First-principles data

r²SCAN with HSE06 band edges + a polaron self-interaction correction gives La on Zr's site in monoclinic ZrO2 in P21/c (remark: a charge may not be stable; such peaks were too low in GaN; this method missed its lab check on levels) a PL band maximum ħω_max for radiative capture of a CBM electron in charge state 0 of 3.05 eV.
rev-vdW-DF2 predicts that the reaction Ru(Cp)* + H* → Ru* + CpH* on Ru/Si-terminated CsCl-type RuSi(110) (remark: this method puts whole depositions too far uphill) has an energy change of the surface reaction, each species adsorbed on its own of 1.31 eV.
B3LYP-D4/C-PCM gives the first transition state (TS1) in the aqueous reaction of H2O with In(OH)2(H2O)-AsH2 (InAs model cluster, In-As bond cleavage) (3 further explicit waters, in pure water, hydrolysis; at this point: H transfer) a r(In–As_leaving) of 2.600 Å and a magnitude of the imaginary frequency ν‡ of 992 cm-1.
PBEsol ΔSCF on r²SCAN geometries gives a F atom occupying an O lattice site paired with H at an interstitial site in anatase TiO2 (charge +2, atom: F with 3 Ti at 2.07 to 2.22 Å and 2 O at 2.48 Å, part of the defect) (remark: such values missed their lab check, which had only other elements) a F 1s core-level shift with respect to F_O in the +1 charge state of 0.01 eV.
PBEsol on HSE06 geometries predicts that a Mn atom occupying a Si lattice site in 4H-SiC in P6_3mc, #186 (4H polytype, charge 0, spin 3/2, on the hexagonal site of Si, about C3v symmetry, nucleus: Si with 4 C at 1.88 to 1.89 Å, 3.09 Å from the atom with the most spin, mean of 6 alike) (remark: may be spin-contaminated) has an atomic spin population (Voronoi partitioning) of 0.013 electrons.
HSE06 on r²SCAN+rVV10 geometries predicts that perovskite-type BaTiO3 in which hafnium replaces 7 of the titanium atoms in 8 formula units (one quasi-random cell, stress-free, space group Pm-3m) (remark: not checked against measurements) has a computed energy band gap of 4.4 eV.
B2GP-PLYP-D3(BJ)//ωB97X-D3(BJ) predicts that the appearance of F⁺ from gaseous SiF3(NCO) under electron impact (co-products: SiF2(NCO) + 2 e⁻) (remark: not checked against measurements) has a thermochemical threshold at 0 K of 24.31 eV.
LAK on r²SCAN geometries predicts that the nearest metal to an H on metal at interstitial H (charge -1) in amorphous indium zinc oxide with an atomic In:Zn ratio of 5:1 (remark: such values missed their lab check, which had only other elements; a learned potential made the glass; some sites include a lasting rearrangement of the glass; most sites probably have a lower form) has a mean absolute nuclear quadrupole coupling constant C_Q of indium-115 across 7 sites where that atom is indium of 160 MHz, a min. absolute ¹¹⁵In QCC (C_Q, 7 In sites) of 78 MHz, an upper end of the range of ¹¹⁵In C_Q magnitudes at 7 indium sites of 216 MHz, a site-to-site variation in the absolute ¹¹⁵In quadrupole coupling constant C_Q (1σ, 7 indium sites) of 49 MHz, a size of the quadrupole coupling C_Q of ¹¹⁵In (mean over the 3 sites where it's bonded to 4 O and 1 H) of 152 MHz and a size of the quadrupole coupling C_Q of ¹¹⁵In (mean over the 4 sites where it's bonded to 5 O and 1 H) of 166 MHz.
DD-RSH-CAM gives a P atom occupying a N lattice site in Si2CN4 in Aea2, #41 (substitutional site 8b, coordination number 1 with C ligands, mean bond length at the site 1.21 Å) (remark: this charge state isn't settled) a nearest-neighbour P–C distance, charge state -2 of 1.78 Å, a P dopant offset from the lattice site at q = -2 of 0.49 Å, a nearest-neighbour P–C distance, charge state -3 of 1.81 Å and a P dopant offset from the lattice site at q = -3 of 0.49 Å.
optB88-vdW//rev-vdW-DF2 predicts that the reaction Ru(PhEt)(chd)* → Ru(PhEt)* + chd* on Ru(10-15) (PhEt: ethylbenzene, chd: 1,3-cyclohexadiene) (remark: this method puts whole depositions too far uphill; a bond is so stretched that an adsorbate may be little more than its pieces) has an energy change of the surface reaction, each species adsorbed on its own of -0.84 eV.
LDA gives polar orthorhombic HfO2 (space group 29) with cation-site Sr at 3.12% and compensating O vacancies on 1.56% of the O sublattice ((111) film, +3% biaxial strain, one Hf31SrO63 SQS, lowest-barrier unconstrained switching path found, 32 f.u.) (remark: not checked against measurements; the path passes a structure below both polar states) a barrier height for polarization switching of 16.4 meV per formula unit.
r²SCAN+rVV10 predicts that Ce on W's site in 2H-WS2 in P63/mmc (remark: the spin is unsure) has a number of unpaired electrons per defect of charge -1 of 1, a number of unpaired electrons per defect of charge -2 of 0.0 and a Ce local moment for q = -1 (PAW sphere) of 0.12 Bohr magnetons.
transition-state theory on r²SCAN+rVV10 predicts that the reaction [C4H9O3P]H* + Hf(MeCp)2Me(OMe) → [C4H9O3P]Hf(MeCp)2(OMe)* + CH4 (Hf(MeCp)2Me(OMe) = methoxo(methyl)bis(methylcyclopentadienyl)hafnium) at a full inhibitor layer of butylphosphonic acid (bound by BuPO3H2 + OH* → PC4H10O3* + H2O; 3.4 per nm²) on a-SiO2 (4.1 OH/nm²) (1.45 nm² supercell, gas pressure 10 Pa) (remark: not checked against measurements; a spectator ligand has slipped on or left its metal; from a constrained structure, not a true saddle; one patch of a glass that a learned potential made; the slab has a lower form; the top may be a constrained point on the way into the layer; with estimated vibrations) has a log10 of the backward rate constant (s⁻¹) at 250 °C of -12.4.
r²SCAN+rVV10 gives the etch step (*N)2(*NH)Si(NH2) + H2O(g) → (*N)(*NH)Si(NH2)(OH) + *NH (H2O breaking the Si-N back bond (to *N)) on β-Si3N4(0001) with 6.0 NH2 and 6.0 NH per nm² (1.50 nm² cell) (remark: the saddle may be that of another motion) a ΔZPE of activation from the adsorbed state of 0.03 eV and a ZPE correction to ETS (referenced to separated reactants) of 0.13 eV.
r2SCAN predicts that the 10 non-hydroxyl O atoms (those within 4 Å of the defect) at interstitial H (charge +1; as a hydroxyl; nearest metals Zn at 2.5 Å, In at 2.5 Å, Zn at 2.8 Å, In at 2.8 Å and Zn at 2.8 Å) in amorphous In-Ga-Zn oxide (In:Ga:Zn = 1:3:6) (remark: not checked against measurements; a learned potential made the glass; without the cell's charged background, about 0.2 eV higher per unit of positive charge) has an average initial-state O 1s core-level binding energy shift relative to the same atoms in the defect-free structure of 0.03 eV.
CCSD(T)//ωB97X-D3(BJ) predicts that the gas-phase dissociative ionization e⁻ + Et2S2 → CH3CHSSCH2CH3⁺ + H + 2 e⁻ (parent molecule: diethyl disulfide) (remark: not checked against measurements) has a thermochemical threshold at 0 K of 10.44 eV.